r2SCAN gives tetragonal (P42/nmc) HfO2 (clamped to the polar phase's (011) plane at -3% biaxial strain, in its own lowest orientation) (remark: the same calculation in r2SCAN+rVV10 missed its lab check; the tetragonal cell is distorted, and is tetragonal only on average) an energy difference from the polar Pca2_1 film, E − E_film(Pca2_1) of -56.8 meV per formula unit.
PBEsol predicts that vacancy-compensated Mg-doped HfO2 in the antipolar Pbca structure, 3.12% Mg on cation sites, 1.56% V_O on O sites (in-plane cell vectors of the polar phase's (001) plane scaled by +1% biaxial strain, own orientation of lowest energy, one special quasi-random Hf31MgO63 cell) (remark: not checked against measurements) has an energy difference from the polar Pca2_1 film, E − E_film(Pca2_1) of -17.6 meV per formula unit.
PBEsol predicts that P42/nmc tetragonal Hf0.5Zr0.5O2, Ga on 6.25% of cation sites, compensating O vacancies on 1.56% of O sites (in-plane cell vectors of the polar phase's (111) plane scaled by +1% biaxial strain, own orientation of lowest energy, one special quasi-random Hf15Zr15Ga2O63 cell) (remark: the same calculation in r2SCAN+rVV10 missed its lab check; the tetragonal cell is distorted, and is tetragonal only on average) has an energy difference from the polar Pca2_1 film, E − E_film(Pca2_1) of 12.1 meV per formula unit.
HSE06 on r2SCAN+rVV10 geometries predicts that cerium-doped HfO2, monoclinic P21/c polymorph, 6.25% cation-site doping (in-plane cell vectors of the polar phase's (001) plane scaled by -3% biaxial strain, own orientation of lowest energy, one special quasi-random Hf30Ce2O64 cell) (remark: not checked against measurements) has an energy difference from the polar Pca2_1 film, E − E_film(Pca2_1) of -42.7 meV per formula unit.
r2SCAN+rVV10 gives antipolar orthorhombic (Pbca) ZrO2 with Al on 6.25% of the cation sites and compensating vacancies on 1.56% of the O sites (clamped to the polar phase's (001) plane at +1% biaxial strain, in its own lowest orientation, one quasi-random Zr30Al2O63 cell) (remark: not checked against measurements) an energy difference from the polar Pca2_1 film, E − E_film(Pca2_1) of 8.1 meV per formula unit.
r2SCAN+rVV10 predicts that P21/c-Hf0.5Zr0.5O2 (in-plane cell vectors of the polar phase's (111) plane scaled by +3% biaxial strain, own orientation of lowest energy, one special quasi-random Hf16Zr16O64 cell) (remark: not checked against measurements) has an energy difference from the polar Pca2_1 film, E − E_film(Pca2_1) of -50.7 meV per formula unit.